{"formula": "Y3Pt8Cu", "sg": "R3m", "xc": "DFT (r2SCAN)", "nearest neighbours (Pt–Pt) [Å]": 2.65, "nearest neighbours (Pt–Cu) [Å]": 2.80, "nearest neighbours (Y–Pt) [Å]": 2.96}